Formula, Method, Remark, Conduction offset (film less substrate) [eV]
I-43d Bi4Ge3O12(100) on P21/m Zn3Mo2O9(001), r2SCAN+rVV10 with HSE06 band edges, this method missed its lab check, 0.07
Fm-3m PbSe(100) on P-4m2 AlInP2(100) [zincblende (110)], r2SCAN+rVV10 with HSE06 band edges, this method missed its lab check, -1.33
rhombohedral GeSb2Te4(0001)/monoclinic SrSiO3(10-1) junction, r2SCAN+rVV10 with HSE06 band edges, this method missed its lab check, -2.79
cubic PbS(100)/hexagonal MoTe2(0001) junction, r2SCAN+rVV10 with HSE06 band edges, this method missed its lab check, -0.33
I-42d CuGaSe2(110) on F-43m SiGe(110), r2SCAN+rVV10 with HSE06 band edges, not checked against measurements, -0.32
tetragonal SrCu2O2(100)/rhombohedral GeSb2Te4(0001) junction, r2SCAN+rVV10 with HSE06 band edges, this method missed its lab check, 2.31
Pnma SrGd2O4(100) on P3121 BiPO4(0001), r2SCAN+rVV10 with HSE06 band edges, 4f levels left out, 0.96
rhombohedral YOF(0001)/tetragonal BiOBr(001) junction, r2SCAN+rVV10 with HSE06 band edges, this method missed its lab check, 4.51
tetragonal CuAlTe2(110)/orthorhombic BiInO3(010) junction, r2SCAN+rVV10 with HSE06 band edges, -, 0.43
cubic PbS(110)/cubic Bi2Sn2O7(110) junction, r2SCAN+rVV10 with HSE06 band edges, this method missed its lab check, -0.26
orthorhombic Ag2BaSnS4(001)/cubic PbSe(100) junction, r2SCAN+rVV10 with HSE06 band edges, this method missed its lab check, 0.70
orthorhombic LaBO3(101)/tetragonal BiOF(001) junction, r2SCAN+rVV10 with HSE06 band edges, this method missed its lab check, 3.33
cubic AlAs(110)/tetragonal Bi2O2Se(103) junction, r2SCAN+rVV10 with HSE06 band edges, -, 1.75
tetragonal Si3Ge(112) [diamond structure (110)]/cubic ZnS(110) junction, r2SCAN+rVV10, not checked against measurements, -0.54
tetragonal CuAlSe2(110)/cubic Si(110) junction, HSE06 hybrid DFT, not checked against measurements, 0.49
tetragonal Pb2ZrTiO6(110) [perovskite (100)]/cubic MgO(100) junction, r2SCAN+rVV10 with HSE06 band edges, this method missed its lab check, -2.80
tetragonal LaOBr(001)/tetragonal PbClF(001) junction, r2SCAN+rVV10 with HSE06 band edges, this method missed its lab check, 1.37
orthorhombic BiInO3(010)/cubic MgRh2O4(110) junction, r2SCAN+rVV10 with HSE06 band edges, -, -0.21
tetragonal Ba2ZrS4(001)/cubic PbSe(100) junction, r2SCAN+rVV10 with HSE06 band edges, this method missed its lab check, 0.22
P42/mnm ZnF2(101) on I4/mmm Bi2O2Se(112), r2SCAN+rVV10 with HSE06 band edges, -, 1.60
hexagonal WSe2(0001)/tetragonal Bi2O2Se(112) junction, r2SCAN+rVV10 with HSE06 band edges, -, 0.73
cubic MgSe2(100)/tetragonal Bi2O2Se(101) junction, r2SCAN+rVV10 with HSE06 band edges, -, 0.71
orthorhombic Cu2MgSiSe4(010)/monoclinic BiS2(10-1) junction, r2SCAN+rVV10 with HSE06 band edges, this method missed its lab check, 1.39
monoclinic Bi2In4S9(001)/cubic GaSb(110) junction, r2SCAN+rVV10 with HSE06 band edges, this method missed its lab check, -0.40